A (100)-oriented surface of Co1 Ni2 Pt1 (I4/mmm, tetragonal) (5.4 Å film) was studied in DFT-r2SCAN, where its spin polarization near the Fermi level equals -67.37 % and its maximum site-projected spin moment equals 2.141 μB.
A (100)-oriented surface of Co3 Fe5 (I4/mmm, tetragonal) (4.0 Å film) was studied in DFT-PBEsol (remark: doubtful), where its spin polarization near the Fermi level equals -60.97 %.
A (010)-oriented surface of Ag2 Au8 Cr1 (P-1, triclinic) (9.8 Å film) was studied in DFT-PBEsol (remark: not the ground state), where its spin polarization near the Fermi level equals 2.97 % and its maximum site-projected spin moment equals 3.666 μB.
Within DFT-PBEsol, a neutral Mn vacancy in MnCo2Si (P4/mmm) (32-atom cell) (remark: doubtful: the average over energy may be far from the value at the Fermi level itself, and can even change the other way) is found to have a spin polarization near the Fermi level of 55.30 %.